r²SCAN run on Ti10Ga3As3 (P-62m), neutral Ga-on-Ti antisite (next to 3 As, 3 Ga and 2 Ti), 48-atom cell finished: mean outward shift of the defect site's first shell of neighbours = 0.033 Å, largest shift of a host atom = 0.103 Å
HSE06 run on monoclinic ordered Cd₀.₇₅Zn₀.₂₅S₀.₂₅Se₀.₇₅ (Pm, #6), neutral Se vacancy (site 1 of 3), 32-atom simulation cell finished: mean outward shift of the defect site's first shell of neighbours = -0.241 Å, largest shift of a host atom = 0.666 Å